Calculated properties

Task: estimate the HSE06-D3(BJ)//r2SCAN+rVV10 result for the reaction Mg* + 2 F* + HNMe2(g) → Mg vacancy + MgF(NMe2)(g) + HF(g) at a top Mg atom (originally bonded to 5 F) on (110) MgF₂ surface (1.58 nm² cell) (remark: r2SCAN+rVV10 missed its lab check on which materials etch).
Answer: overall reaction energy per atom removed 7.33 eV

Q: What does r2SCAN+rVV10 give for the etch reaction 1/2 In2O3(s) + 3 HCl(g) + 2 PEt3(g) → InCl3(PEt3)2(g) + 1.5 H2O(g) of bulk solid phase of In₂O₃ in Ia-3?
A: The overall reaction energy per atom removed is -2.86 eV.

Q: What does HSE06-D3(BJ)//r2SCAN+rVV10 give for the reaction Sn* + 4 F* + 2 Hacac(g) → Sn vacancy + SnF2(acac)2(g) + 2 HF(g) at a top Sn atom (originally bonded to 5 O and 1 F) on rutile-structured SnO₂(110) after surface fluorination to 9.3 F/nm² (1.29 nm² cell) (remark: r2SCAN+rVV10 missed its lab check on which materials etch; sensitive to the slab's thickness)?
A: The overall reaction energy per atom removed is 4.81 eV.

Q: What does r2SCAN+rVV10 give for the reaction Ti* + 4 F* + 2 CH4(g) → Ti vacancy + TiF2(CH3)2(g) + 2 HF(g) at a top Ti atom (originally bonded to 4 O and 2 F) on fluorinated anatase TiO₂(101), with 10.3 F per nm² (1.16 nm² cell) (remark: this method missed its lab check on which materials etch)?
A: The overall reaction energy per atom removed is 8.00 eV.

Q: What does HSE06-D3(BJ)//r2SCAN+rVV10 give for the reaction Ga* + 3 F* + Sn(acac)2(g) → Ga vacancy + GaF2(acac)(g) + SnF(acac)(g) at a top Ga atom (originally bonded to 5 F) on a-GaF₃ (1.39 nm² cell) (remark: r2SCAN+rVV10 missed its lab check on which materials etch; one site of one small amorphous model)?
A: The overall reaction energy per atom removed is 1.48 eV.

Task: estimate the ωB97M-V//r2SCAN+rVV10 result for the etch reaction MgCl2(s) + TMEDA(g) → MgCl2(TMEDA)(g) (TMEDA = tetramethylethylenediamine) of bulk solid phase of MgCl₂ in R-3m (remark: only r2SCAN+rVV10 has a lab check's verdict).
Answer: overall reaction energy per atom removed 0.30 eV

Q: What does RPBE//r2SCAN+rVV10 give for the reaction Hf* + 4 Cl* + 3 Hhfac(g) → Hf vacancy + HfCl(hfac)3(g) + 3 HCl(g) at a top Hf atom (originally bonded to 4 O and 3 Cl) on Cl-terminated m-HfO₂(-111) (9.2 Cl nm⁻²) (1.31 nm² cell) (remark: r2SCAN+rVV10 missed its lab check on which materials etch; includes the strain of a crowded layer; may include a rearrangement of the surface)?
A: The overall reaction energy per atom removed is -2.23 eV.

Q: What does rev-vdW-DF2//r2SCAN+rVV10 give for the etch reaction HfF4(s) + CH3COOH(g) → HfF3(CH3COO)(g) + HF(g) of bulk HfF4 in C2/c (remark: only r2SCAN+rVV10 has a lab check's verdict)?
A: The overall reaction energy per atom removed is 2.11 eV.